Calculated properties

Co4Ga3Ge [P4/mmm], (110) surface, 6.0 Å film; PBEsol; magnetic moment per atom 0.0 μB/atom
(100)-oriented monoclinic AlNi₅Pt₆ surface [No. 12], 12.9 Å thick layer; r2SCAN; magnetic moment per atom 0.5 μB/atom
(100)-oriented orthorhombic Cu₂Ni₃Co surface [No. 31], 6.2 Å thick layer; r2SCAN; magnetic moment per atom 0.7 μB/atom
ScCo4Sb2 [P42/mnm], (100) surface, 7.3 Å film; PBEsol; magnetic moment per atom 0.8 μB/atom
(112̄0)-oriented hexagonal VNb₂TaN₄ surface [No. 187], 7.2 Å thick layer; PBEsol (remark: doubtful); magnetic moment per atom 0.0 μB/atom
Ni₂PtCo₂, slab model of the (101̄1) surface, film thickness ~9 Å, plane indexed on the ordered lattice, Fe replacing the outermost Co atoms; r2SCAN; magnetic moment per atom 1.3 μB/atom
(010)-oriented orthorhombic GaNiAg₂F₈ surface [No. 65], 11.1 Å thick layer; HSE06; magnetic moment per atom 0.1 μB/atom
(100)-oriented tetragonal Pt₂SmGe₂ surface [No. 129], 4.3 Å thick layer; PBEsol+SOC; magnetic moment per atom 1.1 μB/atom
tetragonal ordered PuSe₀.₅S₀.₅ [No. 123]; PBEsol; magnetic moment per atom 2.8 μB/atom
MnCs₂Br₆, slab model of the (111) surface, film thickness ~12 Å, plane indexed on the ordered lattice, Tl replacing the outermost Cs atoms; HSE06; magnetic moment per atom 0.3 μB/atom
IrCo7Ni2 [C2/m]; HISS; magnetic moment per atom 1.7 μB/atom
monoclinic Al₇NiCo₄Pt₂ [No. 6]; r2SCAN; magnetic moment per atom 0.2 μB/atom
orthorhombic Ni₇Pt₃ [No. 25]; HISS; magnetic moment per atom 0.7 μB/atom
FePd2Cu [I4/mmm], (100) surface, 9.7 Å film; HISS (remark: doubtful: the cells may be in different spin or electronic states, so their differences needn't come from the stated change); magnetic moment per atom 1.0 μB/atom
Ni₄CoFe₅, slab model of the (110) surface, t_film ≈ 8 Å, surface ∥ parent {310}_tet; v2-sregTM; magnetic moment per atom 1.8 μB/atom
Cs4RuO4, (010) film, about 13 Å thick (on the ordered crystal's own axes), with S for the outermost O; AM05 (remark: doubtful: the cells may differ in a second way, such as a distortion that only some of them made, so their differences needn't come from the stated change); magnetic moment per atom 0.1 μB/atom
MgMnSi [P4/nmm]; BEEF-vdW; magnetic moment per atom 0.6 μB/atom
WB, slab model of the (100) surface, ~10 Å thick, outermost W replaced by Fe; HSE06; magnetic moment per atom 0.4 μB/atom
(112̄0)-oriented rhombohedral NiCo₅Ru surface [No. 160], 3.8 Å thick layer; r2SCAN; magnetic moment per atom 1.7 μB/atom
NiAu2 [I4/mmm], (110) surface, 4.0 Å film; PBEsol; magnetic moment per atom 0.2 μB/atom
orthorhombic VBaS₃; HSEsol; magnetic moment per atom 0.2 μB/atom
tetragonal CoNiTi₄ [No. 123]; PBEsol; magnetic moment per atom 0.1 μB/atom
CuTi₆Te₂, slab model of the (101̄0) surface, film thickness ~12 Å, plane indexed on the ordered lattice, Hf replacing the outermost Ti atoms; mBEEF; magnetic moment per atom 0.3 μB/atom
(112̄0)-oriented trigonal GaFeCsF₆ surface [No. 149], 10.8 Å thick layer; LDA; magnetic moment per atom 0.4 μB/atom